Computed values

Formula	Symmetry	System	measured	Method	Remark	Calculated bandgap [eV]
Sc3BSn	Pm-3m	using the Sc3BPb cell parameters	-	BLYP	-	0.0
Cu2ZnSnSe4	I-42m	-0.8% biaxial strain in the (110) plane	unstrained Cu2ZnSnSe4 (tetragonal, I-4): band gap 1.0 eV	GGA-PBE	-	0.0
rhombohedral cadmium metastannate	-	under uniaxial strain of +2.4% in the [0001] direction	unstrained CdSnO3 (ilmenite, R-3): band gap 3.07 eV	DFT-LDA	-	0.9
SnGe2SiO8	Pmmm	-	-	PBE0@PBE	-	3.9
Sn2PBr	Amm2	1.5 GPa	-	DFT-LDA	-	0.0
antiperovskite K3OCl	-	-	-	PBE0	-	3.1
AlInSb2	P-4m2	+1% [100] uniaxial strain, lateral dimensions fixed	-	PBE0	-	1.8
ZrSn2SiO6	Amm2	-	-	r2SCAN+rVV10	-	2.3
Al3AsSb2	P3m1	(10-10)-plane biaxial strain: -3%, cell clamped out of plane	-	PBE0@PBE	-	1.8
SnCaSr5GeO2	Amm2	-	-	r²SCAN	doubtful: so small a gap may close between the k-points	0.0
Pb2ZnS2Se	P3m1	-	-	GGA-PBEsol	-	0.7
YHg	R-3m	-	-	DFT-LDA	-	0.0
GaBN2	P3m1	-	-	GW (G₀W₀@PBE)	-	4.8
WSe3	P4/mbm	-	-	HSE06@PBE	-	1.1
MoWN2	Pmm2	under uniaxial strain of -2.4% in the [001] direction	-	GGA-PBE	-	0.0
alpha-caesium lead iodide	-	-	-	GGA-PBEsol	-	1.2
In3Se2S	-	freestanding sheet, +1.5% in-plane biaxial strain	-	PBEsol+D3(BJ)	-	1.3
RbBr2Cl	P4/mmm	-	-	GGA-PBEsol	-	1.6
AlGaAs2	P3m1	-	-	PBEsol+D3(BJ)	-	1.1
BiCuOTe	P4/nmm	+1% equibiaxial strain in (001)	unstrained BiCuOTe (P4/nmm): optical gap 0.4 eV (optical absorption)	GGA-PBE	-	0.0
Zn2Ti	I4/mmm	-	-	DFT-LDA	-	0.0
AlBN2	P-6m2	-	-	LDA+SOC	-	2.3
Ni3PtSiGe3	Pm	[100], [010] shear strain component = +4.5%	-	GGA-PBE	-	0.0
Hf2GeSiO8	I-4	-	-	LAK	-	5.5
Na3LiS4	P-3m1	+1.2% biaxial strain in the (0001) plane	-	HSE06@PBE	-	2.4
Hg6S2Se3Te	P3m1	using the Cd6S2Se3Te cell parameters	-	DFT-LDA	-	0.0
TlNaI2	P4/mmm	on the lattice of TlInI2	-	HSE	-	2.7
TiNb2HfO8	Cmm2	-	-	r²SCAN	-	0.0
potassium hexabromostannate(IV)	P2_1/c	-1.5% equibiaxial strain in (001)	-	HSE06@PBE	-	2.8
boron nitride	P-6m2	initially WC-type	BN (hexagonal, P63/mmc): band gap 6.0 eV (direct)	LDA (VWN)	-	0.0
Ga2AlSb3	P3m1	P3m1 order with 17% unlike pairs	-	LAK	-	0.6
AlGaInSb3	P1	Cm site ordering, fraction of unlike pairs = 71%	-	HSE06@PBE	-	0.8